WMo2N6 in P-62m
functional: r2SCAN meta-GGA
bulk modulus B0: 357 GPa

Ca2FeRhO6 in P21/c
functional: r²SCAN+U
bulk modulus B0: 170 GPa

LiSr3OsO6 in R-3c
functional: r2SCAN meta-GGA
bulk modulus B0: 106 GPa

MoOBr3 in P42nm
functional: r²SCAN+U+rVV10
bulk modulus B0: 18 GPa

Mg2Cd4Ge3 in Immm
functional: r²SCAN+rVV10
bulk modulus B0: 59 GPa

Mg4MnBi2Te2 in P3m1
functional: r²SCAN+rVV10
bulk modulus B0: 29 GPa

Li4Mn8Fe3AlO16 in Pm
functional: r²SCAN+U
bulk modulus B0: 99 GPa

YFe2BeSi in I4mm
functional: r2SCAN meta-GGA
bulk modulus B0: 115 GPa

NaVSO3F4 in P21/m
functional: r²SCAN+U
bulk modulus B0: 16 GPa

TcRu3 in P-6m2
functional: r2SCAN meta-GGA
bulk modulus B0: 337 GPa

MnPoO3 in R-3
functional: r²SCAN+U
bulk modulus B0: 57 GPa

ordered W0.875Mo0.125 in Im-3m
functional: r2SCAN meta-GGA
bulk modulus B0: 314 GPa

W2Be3Si in P63/mmc
functional: r2SCAN meta-GGA
bulk modulus B0: 240 GPa

Na2FeO3 in Cc
functional: r²SCAN+U
bulk modulus B0: 65 GPa

B2S in I41/amd
functional: r2SCAN meta-GGA
bulk modulus B0: 163 GPa

ScOsO4 in P21/c
functional: r2SCAN meta-GGA
bulk modulus B0: 221 GPa